First-principles data

GGA-PBEsol gives CoPS (Pmn21) a V/N of 13.0 Å³ per atom.
rVV10 predicts that ordered PtS1.5Se0.5 (Pm) (on the lattice of Sn2S3Se) has a min. optical phonon freq. at Γ (imag. as negative) of 92.12 cm-1.